Compound & System & Method & Remark & Result \\
\hline
reaction Ir(acac)(CO)$_2$* → Ir(CH$_3$C(O)CC(CH$_3$)O)(CO)$_2$* + H* on Ir(111) precovered with 5.0 C$_2$H$_5$ per nm² & 1.61 nm² cell, acac: acetylacetonate & harmonic transition-state theory on r2SCAN+rVV10//rev-vdW-DF2 & the same calculation in rev-vdW-DF2 missed its lab check on clean surfaces' barriers; the barrier may be too low, as DFT didn't follow the whole path; DFT didn't follow the whole path; may be too fast, as any rise to the separated fragments isn't counted & 200 °C forward rate constant, log10(k/s⁻¹) -6.3; 300 °C forward rate constant, log10(k/s⁻¹) -2.7; 400 °C forward rate constant, log10(k/s⁻¹) -0.1; log10 of the reactive uptake coefficient at 300 °C, excluding site blocking by the layer -4.9 \\
reaction Rh(MeCp)(chd)* + H* → Rh(chd)* + MeCpH* on Rh(211) precovered with 11.2 H per nm² & 1.78 nm² cell, MeCpH: 1-methylcyclopentadiene, chd: 1,3-cyclohexadiene & harmonic transition-state theory on r2SCAN+rVV10//rev-vdW-DF2 & the same calculation in rev-vdW-DF2 missed its lab check on clean surfaces' barriers; an adsorbate's ring lies on the surface, and has nearly left its metal; the barrier may be too low, as DFT didn't follow the whole path; only an estimate, as no saddle converged; the slab's lower magnetic state isn't used; may be too fast, as any rise to the separated fragments isn't counted & log10 of the site-normalized forward rate constant in s⁻¹ at unit coverages, 200 °C 1.5; log10 of the site-normalized forward rate constant in s⁻¹ at unit coverages, 300 °C 3.6; log10 of the site-normalized forward rate constant in s⁻¹ at unit coverages, 400 °C 5.2 \\